{"compound": "titanium antimonide (TiSb2)", "space_group": "No. 140", "system": "(1 0 1)-oriented surface, slab thickness = 8.7 Å", "method": "DFT (PBEsol)", "vacuum work function [eV]": 4.17}
{"compound": "lanthanum nickel tin silicide (LaNi2SnSi)", "space_group": "No. 107", "system": "substitutional In on the Si site, sublattice concentration 1/5", "method": "DFT (PBEsol)", "DOS within ~0.4 eV of E_F [states/eV per atom]": 0.682}
{"compound": "C14 Al2Zr", "system": "substitutional Zn on the Al site (site 1 of 2), sublattice concentration 1/24", "method": "DFT (r2SCAN)", "DOS within ~0.4 eV of E_F [states/eV per atom]": 0.372}
{"compound": "Ti2MoCN2", "space_group": "P-6m2", "system": "S substituting for N, 1 in 8", "method": "DFT (PBEsol)", "substitution energy [eV]": 1.72}
{"compound": "LiBa3Ru2O9", "space_group": "P63/mmc", "method": "revPBE", "remark": "not the ground state; doubtful: it includes the strain energy of another functional's geometry", "formation energy from the elements [eV/atom]": -1.90}
{"compound": "SnGe3S4", "space_group": "No. 6", "system": "neutral antisite Sn on the Ge sublattice (site 3 of 3), periodic cell with 32 atoms", "method": "rev-vdW-DF2", "average outward relaxation of the first-neighbor shell around the defect [angstrom]": 0.106, "largest displacement magnitude among host-lattice atoms [angstrom]": 0.118}
{"compound": "NiCuAl intermetallic", "space_group": "No. 107", "system": "(1 1 0)-oriented surface, slab thickness = 12.3 Å", "method": "DFT (r2SCAN)", "theoretical E_gap [eV]": 0.00}
{"compound": "WTi3O8", "space_group": "Cmmm", "method": "MS2", "remark": "doubtful", "DOS within ~0.4 eV of E_F [states/eV per atom]": 0.472}
{"compound": "YMn6Sn2Si2Ge2", "space_group": "P6/mmm", "method": "DFT (r2SCAN)", "total magnetic moment per atom [μ_B/atom]": 1.02}
{"compound": "tungsten molybdenum telluride (WMoTe4)", "space_group": "No. 12", "method": "HSE06@PBE", "theoretical E_gap [eV]": 1.18}
{"compound": "CuPt-ordered Ga2PAs", "space_group": "R3m", "system": "(11-20) surface, 7.8 Å film", "method": "DFT (LDA)", "valence band maximum below the vacuum level [eV]": 5.22}
{"compound": "Li2TaNbO6", "space_group": "R3", "system": "Ti substituting for Nb, 1 in 4", "method": "DFT (PBEsol)", "theoretical largest energy gap near the Fermi level [eV]": 3.333, "theoretical energy separation between the highest filled and lowest empty states [eV]": 0.000}
{"compound": "magnesium zirconium antimonide (MgZrSb2)", "space_group": "No. 166", "system": "(11-20)-oriented surface, slab thickness = 6.0 Å", "method": "DFT (PBE)", "γ_surf [J/m2]": 0.91}
{"compound": "TlYbSSe", "space_group": "No. 160", "method": "PET-OMat-S (machine-learned potential)", "remark": "doubtful: it relaxed to a cell whose proportions differ from the given one's by over 8%", "lowest zone-centre optic mode frequency (negative when imaginary) [1/cm]": 41.28}
{"compound": "Zn2Ge2As3P", "space_group": "No. 5", "method": "SevenNet-l3i5 (machine-learned potential)", "v_t (polycrystal) [km/s]": 2.236, "Θ_D (elastic) [K]": 263.8}
{"compound": "lithium strontium iridium oxide (LiSr3IrO6)", "space_group": "No. 167", "method": "SCAN", "total magnetic moment per atom [μ_B/atom]": 0.00}
{"compound": "zirconium titanium sulfide (ZrTiS4)", "space_group": "No. 164", "system": "substitutional As on the S site (next to 3 Zr), sublattice concentration 1/16", "method": "r²SCAN+rVV10", "remark": "doubtful", "net spin magnetic moment per cell [μB]": 0.312, "largest atomic spin magnetic moment [μB]": 0.087}
{"compound": "Ru2PtNi intermetallic", "space_group": "No. 8", "system": "(0 1 0)-oriented surface, slab thickness = 8.0 Å", "method": "DFT (PBEsol)", "average nearest-neighbor distance [angstrom]": 2.510, "distance between the top and bottom atomic planes of the slab [angstrom]": 6.636, "minimum distance between any two atoms [angstrom]": 2.463}
{"compound": "CuAl3", "space_group": "Pm-3m", "system": "(111) surface, 9.0 Å film", "method": "DFT (LDA)", "remark": "doubtful: it includes the strain energy of another functional's geometry", "γ_surf [J/m2]": 0.93}
{"compound": "Zn2STe", "space_group": "No. 156", "system": "substitutional Al on the Zn site (next to 4 Te), dopant: Al, 6.25%", "method": "DFT (r2SCAN)", "a [angstrom]": 4.091, "lattice parameter c [angstrom]": 13.38, "doped-site bond distance d_avg, averaged over the 4 nearest neighbours [angstrom]": 2.615, "per-atom volume change ΔV/V_0 [%]": 1.261}
{"compound": "reidite (ZrSiO4)", "system": "neutral antisite Si on the Zr sublattice, 24-site supercell, all Δμ = 0 relative to the elemental phases", "method": "DFT (LDA)", "remark": "doubtful: it includes the strain energy of another functional's geometry", "defect formation energy [eV]": 6.31}
{"compound": "Al5P3As2", "space_group": "No. 44", "method": "PBE+D3(BJ)", "remark": "doubtful: it includes the strain energy of another functional's geometry", "formation energy from the elements [eV/atom]": -0.52}
{"compound": "NbMn intermetallic", "space_group": "No. 166", "system": "(10-10)-oriented surface, slab thickness = 4.3 Å", "method": "DFT (LDA)", "remark": "doubtful", "vacuum work function [eV]": 3.73}
{"compound": "silver copper bromide (AgCuBr2)", "space_group": "No. 156", "system": "(11-20)-oriented surface, slab thickness = 8.3 Å", "method": "DFT (LDA)", "valence band maximum below the vacuum level [eV]": 5.40}
{"compound": "zinc-blende GaAs", "space_group": "No. 216", "expt.": "a = 5.65 Å (zincblende, 298 K), density 5.3 g/cm³ (zincblende, 300 K)", "method": "DFT (PBEsol)", "a [angstrom]": 5.660, "ρ_calc [g/cm³]": 5.298, "average nearest-neighbor distance [angstrom]": 2.451, "mean nearest-neighbour (NN) distance of gallium for a coordination number of 4 [angstrom]": 2.451}
{"compound": "CoNiAsI", "space_group": "P3m1", "system": "sheet, 2 layers", "method": "rev-vdW-DF2", "theoretical E_gap [eV]": 0.00}
{"compound": "m-HfO2", "system": "substitutional W on the Hf site, sublattice concentration 1/8", "expt.": "undoped HfO2 (monoclinic, P21/c): band gap 5.8 eV", "method": "HSE06@PBE", "theoretical largest energy gap near the Fermi level [eV]": 2.850, "theoretical energy separation between the highest filled and lowest empty states [eV]": 2.379, "net spin magnetic moment per cell [μB]": 2, "largest atomic spin magnetic moment [μB]": 1.346}
{"compound": "TiGeSi", "space_group": "Fdd2", "system": "(010) surface, 4.3 Å film", "method": "DFT (LDA)", "average nearest-neighbor distance [angstrom]": 2.466, "distance between the top and bottom atomic planes of the slab [angstrom]": 2.624, "minimum distance between any two atoms [angstrom]": 2.447}
{"compound": "Cu2CdSiSe4", "space_group": "I-4", "method": "PBE0", "theoretical largest energy gap near the Fermi level [eV]": 2.270, "theoretical energy separation between the highest filled and lowest empty states [eV]": 2.270}
{"compound": "magnesium cadmium sulfide (MgCdS2)", "space_group": "No. 156", "system": "substitutional As on the S site (next to 3 Cd and 1 Mg), sublattice concentration 1/18", "method": "DFT (LDA)", "net spin magnetic moment per cell [μB]": 1, "largest atomic spin magnetic moment [μB]": 0.519}
{"compound": "BeLaSbO", "space_group": "No. 129", "system": "neutral antisite Be on the Sb sublattice, periodic cell with 32 atoms", "method": "DFT (PBE)", "theoretical energy separation between the highest filled and lowest empty states [eV]": 0.000}
{"compound": "(11-20)-oriented In3AsSb2 surface", "space_group": "No. 156", "system": "slab thickness = 6.8 Å", "method": "DFT (PBE)", "valence band maximum below the vacuum level [eV]": 4.69}